We ran optB88-vdW//rev-vdW-DF2 on the reaction RhI* → Rh* + I* on Si-terminated MnP-type RhSi(011) (axes b < a < c) (remark: this method puts whole depositions too far uphill) and found that its ΔE of reaction with adsorbates at infinite separation is 0.59 eV.

We ran RPBE//rev-vdW-DF2 on the dissociation of Ta(NH)F3* into Ta(NH)F2* and F* on N-terminated ε-TaN(10-11) (remark: this method puts whole depositions too far uphill) and found that its ΔE of reaction with adsorbates at infinite separation is -0.45 eV.

When the etch step *CuBr + *Br → CuBr2(g) (the Cu is an adatom, and takes Br from the terrace) on Cu(100) with 1.0 Br per nm² on its terrace (1.01 nm² cell) is calculated with rev-vdW-DF2//r2SCAN+rVV10 (remark: not checked against measurements; its electronic state is in doubt; the open-shell product is less sure), the reaction energy to the separated products is 3.38 eV and the product desorption energy is 3.29 eV.

We ran rev-vdW-DF2 on r2SCAN+rVV10 geometries on the reaction Si-O + H2O → Si-OH + H-O of one molecule with one Si-O bond in amorphous SiO2 (low density) (one bond selected for low ETS, r = 1.63 Å, CN(attacked Si) = 4 O, CN(leaving O) = 2 Si, θ(Si–O–Si) = 125°) (remark: the same calculation in r2SCAN+rVV10 missed its lab check on reaction energies; the glass is a bond-switching model) and found that its net reaction energy E_rxn (reference: molecule in vacuum and empty glass matrix, negative values favorable) is -0.25 eV.

When the reaction CH3N(C)CH* → CH3NCH* + C* on Rh(111) is calculated with r2SCAN+rVV10//rev-vdW-DF2 (remark: not checked against measurements; the slab's lower magnetic state isn't used), the ΔE of reaction with adsorbates at infinite separation is -0.73 eV.

When the reaction Si3H8* + Cl* → SiH3SiH2SiH2* + HCl* on Si-terminated CoSi2(111) is calculated with optB88-vdW//rev-vdW-DF2 (remark: not checked against measurements; an adsorbed state has a lower form, perhaps behind a barrier; a pose with a barely broken bond is lower), the ΔE of reaction with adsorbates at infinite separation is 0.17 eV.

When the reaction W((CH3)3CN)2(N(CH3)2)2* → W(CH3C(CH2)(CH3)N)((CH3)3CN)(N(CH3)2)2* + H* on Si-terminated tetragonal WSi2(112) is calculated with rev-vdW-DF2 (remark: this method puts whole depositions too far uphill), the ΔE of reaction with adsorbates at infinite separation is -0.90 eV.

When AlBr2I* ⟶ AlBrI* + Br* at the Al-terminated (110) facet of γ-phase TiAl is calculated with r2SCAN+rVV10//rev-vdW-DF2 (remark: this method puts whole depositions too far uphill; the slab's lower magnetic state isn't used), the ΔE of reaction with adsorbates at infinite separation is 0.04 eV.

When the reaction MoO2Cl* → MoO2* + Cl* on Mo(321) is calculated with r2SCAN+rVV10//rev-vdW-DF2 (remark: this method puts whole depositions too far uphill), the ΔE of reaction with adsorbates at infinite separation is -1.04 eV.

When the reaction IMe → C5H7N2* + H* (by C-H scission, with the H going to the surface's N; IMe = 1,3-dimethylimidazol-2-ylidene) on clean TiN(100) (1.16 nm² periodic slab model) is calculated with RPBE//r2SCAN+rVV10 (remark: not checked against measurements), the ΔE_rxn (separated reactants → adsorbed products) is 0.65 eV.

When CHNH2(ads) → CNH2(ads) + H(ads) on hexagonal MoSi2(10-11) (Si termination) is calculated with rev-vdW-DF2 (remark: not checked against measurements), the ΔE of reaction with adsorbates at infinite separation is 0.06 eV.

We ran PBE0-D3(BJ) on r2SCAN+rVV10 geometries on the reaction Al-O + HF → Al-F + H-O of one molecule with one Al-O bond in non-crystalline HfAl2O5 (one site selected for a low-lying product, d(Al–O) = 1.88 Å, ∠Al–O–Al = 89° and 120° involving this bond, attacked Al with 6 O neighbors, leaving O with 3 Al) (remark: the same calculation in r2SCAN+rVV10 missed its lab check on reaction energies; a learned potential made the glass; other bonds change too; the search is unsure in glasses with a metal; the molecule falls apart with no barrier; includes a lasting rearrangement of the glass) and found that its net reaction energy E_rxn (reference: molecule in vacuum and empty glass matrix, negative values favorable) is -1.50 eV.